DFT results

Formula	Space group	System	Method	Remark	Result
methyl-terminated OSG (SiCOH) with Me/Si ≈ 0.33 (Si₃₀C₁₀O₅₅H₃₀ cell)	-	reaction Si-CH3 + NH3 → Si-NH2 + CH4 of one molecule with one Si-CH3 bond, one bond chosen as representative, 1.83 Å long, coordination 3 O + 1 C at the attacked Si and 3 H + 1 Si at the leaving C, angles to the bond at that C 109°, 111°, 112°	rev-vdW-DF2 on r²SCAN+rVV10 geometries	the same calculation in r2SCAN+rVV10 missed its lab check on reaction energies; the glass is a bond-switching model	overall reaction energy from the separated molecule and glass to the reacted glass and gaseous by-product (negative if exothermic) -0.62 eV
an extra Na atom in amorphous TiN	-	relaxed from the largest voids, mean over sites	RPBE on r²SCAN geometries	not checked against measurements; a learned potential made the glass; the glass settled further at some sites	insertion energy relative to bulk Na 1.14 eV
atomic Cl adsorbed on fluorinated α-Al2O3(0001), with 15.3 bridging F per nm²	-	adsorbate density 0.73 nm^-2	RPBE-D3//r²SCAN+rVV10	not checked against measurements	ΔE_ads (negative means binding) -0.12 eV; adsorption energy using one-half the total energy of free Cl₂ as the zero 1.17 eV
a-Si₃N₄ with 4.3 NH₂/nm² and 4.3 NH/nm²	-	reaction [C4H10O3Si]H* + HfCp(NMe2)3 → [C4H10O3Si]Hf(C5H5)(NMe2)2* + HNMe2 (HfCp(NMe2)3 = (cyclopentadienyl)tris(dimethylamido)hafnium) at a full inhibitor layer of butyltrihydroxysilane (bound by Si(nBu)(OH)3 + NH2* → SiC4H11O3* + NH3; 3.4 per nm²), less one molecule per cell,, simulation cell cross-section 1.16 nm²	r²SCAN+rVV10	not checked against measurements; its edge-sharing tetrahedra may be unusually reactive; one patch of a glass that a learned potential made; the reference layer relaxed to a lower form; the slab has a lower form	apparent barrier (transition state vs. separated reactants) -1.11 eV; transition-state energy relative to the adsorbed state 0.02 eV; reaction energy before product desorption, relative to the separated reactants -1.87 eV; ΔE_r for non-interacting reactants going to non-interacting products -1.46 eV
gaseous GaH2F	-	name: fluorodihydridogallium	binary-encounter-Bethe (BEB) theory on Hartree-Fock orbitals with an ωB97M-V threshold	not checked against measurements	total ionisation cross section σ_ion for 12 eV electrons 0.0217 Å²; total ionisation cross section σ_ion for 15 eV electrons 0.337 Å²; total ionisation cross section σ_ion for 20 eV electrons 1.20 Å²; total ionisation cross section σ_ion for 30 eV electrons 2.59 Å²; total ionisation cross section σ_ion for 50 eV electrons 3.90 Å²; total ionisation cross section σ_ion for 70 eV electrons 4.36 Å²
amorphous SiO₂ surface with an OH density of 4.1 nm⁻²	-	reaction O-H* + TaCl5 → O-TaCl4* + HCl at a full inhibitor layer of (dimethylamino)trimethylsilane (bound by SiMe3(NMe2) + H* → SiC3H9* + C2H7N; 2.8 per nm²), 1.45 nm² surface unit cell, gas-phase pressure of 10 Pa	transition-state theory on optB88-vdW//r²SCAN+rVV10	not checked against measurements; one patch of a glass that a learned potential made; the slab has a lower form; with estimated vibrations	base-10 logarithm of the per-site net rate in s⁻¹ at 250 °C, assuming no competing reactions -13.0; base-10 logarithm of the per-site net rate in s⁻¹ at 400 °C, assuming no competing reactions -9.8; base-10 logarithm of the per-site net rate in s⁻¹ at 550 °C, assuming no competing reactions -7.7
L10 CuAu	-	structure optimized with r2SCAN	r²SCAN + spin-orbit coupling + Boltzmann transport with a constant relaxation time	the same calculation in r2SCAN missed its lab check on Hall coefficients for a constant mean free path; the lattice has imaginary phonons at 295 K in one or more functionals	ordinary low-field Hall coefficient R_H for B ∥ a at 295 K (negative for electrons) -0.527 ×10⁻¹⁰ m³/C; ordinary weak-field Hall coefficient at 295 K with the field along the c axis (negative for electron-like carriers) -0.295 ×10⁻¹⁰ m³/C; orientation-averaged normal Hall coefficient at 295 K (low field, negative for n-type conduction) -0.450 ×10⁻¹⁰ m³/C
SnS-structured monolayer SnSe	-	at +4% biaxial strain, uniform polarization reversal at fixed lattice, s is the path length over all atoms	r²SCAN+rVV10	not checked against measurements	off-centre displacement of the metal atoms along the armchair axis at s = 0.2 Å 0.41 Å; off-centre displacement of the metal atoms along the armchair axis at s = 0.4 Å 0.29 Å; off-centre displacement of the metal atoms along the armchair axis at s = 0.62 Å 0.14 Å; off-centre displacement of the metal atoms along the armchair axis at s = 0.78 Å 0.05 Å; off-centre displacement of the metal atoms along the armchair axis at s = 0.97 Å 0.00 Å
a free-standing (111) film of 6 cation layers cut from cubic (fluorite, Fm-3m) CeO2	-	bare	r²SCAN+rVV10	this method missed its lab check	expansion (+) or contraction (−) of the 1–2 cation layer spacing relative to bulk (numbering starts at the outermost layer, both faces averaged) -0.7 %; expansion (+) or contraction (−) of the 2–3 cation layer spacing relative to bulk (numbering starts at the outermost layer, both faces averaged) 0.1 %; expansion (+) or contraction (−) of the 3–4 cation layer spacing relative to bulk (numbering starts at the outermost layer, both faces averaged) 0.0 %
BN	F-43m	Si on B's site	r2SCAN	-	Q_Bader(Si), q = +1 3.24 e
amorphous indium gallium oxide with an atomic In:Ga ratio of 3:1	-	Ga atom (bonded to 4 O; 3.51 Å from the defect) at an O vacancy holding two H (charge +2; as one H on metal and a hydroxyl; the missing O was bonded to 1 In and 2 Ga; nearest metals In at 1.8 Å, Ga at 1.8 Å, Ga at 2.7 Å, Ga at 2.9 Å and Ga at 3.5 Å)	r2SCAN	not checked against measurements; a learned potential made the glass; without the cell's charged background, about 0.2 eV higher per unit of positive charge; with the core hole its sign may differ	ΔE_B(Ga 1s, initial state) with respect to the pristine-film Ga average 0.19 eV; initial-state Ga 1s core-level binding energy shift relative to the same atom in the defect-free structure 0.11 eV
the gas-phase dissociative electron attachment e⁻ + acnac → CH3C(O)CHC(CH3)NCH2⁻ + H	-	parent molecule: the neutral radical of the 4-methylamino-3-penten-2-onato ligand	r²SCAN-D4//ωB97X-D3(BJ)	not checked against measurements	0 K thermochemical threshold energy 1.00 eV
Ir self-diffusion in bulk fcc Ir	-	-	r2SCAN	this method missed its lab check	migration barrier of the Ir vacancy 2.66 eV; migration barrier of the Ir self-interstitial 0.09 eV
gas-phase DEA pathway from Si(SiH₃)Cl₂ to the fragment anion SiH₃⁻ and its neutral counterpart SiCl₂	-	-	r²SCAN-D4//ωB97X-D3(BJ)	not checked against measurements	0 K thermochemical threshold energy 0.41 eV
the reaction Rh(cyclo[CCHCHCHCH])(cod)* → Rh(cod)* + cyclo[CCHCHCHCH]* on Rh(111)	-	cod: 1,5-cyclooctadiene	rev-vdW-DF2	this method missed its lab check	reaction barrier measured from the adsorbed reactant 0.72 eV
neutral Cd atom interacting with a neutral Cs atom in vacuum	-	lowest state found, E(AB) − E(A) − E(B)	scalar-relativistic PBE0	not checked against measurements	V(r = 0.35 Å) 9546.4 eV; V(r = 0.4 Å) 6668.6 eV; V(r = 0.45 Å) 4825.7 eV; V(r = 0.5 Å) 3568.9 eV; V(r = 0.6 Å) 2010.3 eV; V(r = 0.7 Å) 1180.1 eV